With r2SCAN meta-GGA, we obtain for the (1 0 1) face of tetragonal Pd₅Al₃ (I4/mmm) a surface energy of 1.6 J/m². With r2SCAN meta-GGA, we obtain for the (100) surface of TiFeP (Pnma) (slab: large) an adsorption energy of H by r2SCAN of -1.187 eV. With band alignment in G0W0 (on r²SCAN's bands), we obtain for the (0001) face of trigonal Mg₂Al₂Po₅ (P-3m1) an ionisation energy by G0W0 at the most stable face of 4.80 eV and an electron affinity by G0W0 of 4.35 eV. Experimentally, PbS (phase not stated) has a band gap of 0.41 eV (bulk crystal). With GW (G₀W₀@r²SCAN), we obtain for PbS (Pnma) (start: r²SCAN) a calculated band gap of 1.8 eV. With revTPSS, we obtain for orthorhombic WGe₂ (Pnma) a formation energy of -0.1 eV per atom. With r²SCAN+rVV10, we obtain for Ca8Mn15CoSb16 (Cm) a formation energy of -0.6 eV per atom. Calculations on the (1 1 1) face of cubic Mo₃Zn₃N (Fd-3m) with r2SCAN meta-GGA yield a surface energy of 2.1 J/m². Calculations on the (110) surface of IrO2 (P42/mnm) with RPBE yield an adsorption energy of H by RPBE of -1.09 eV, an adsorption energy of S by RPBE of -0.06 eV and an adsorption energy of H less that of S by RPBE of -1.03 eV.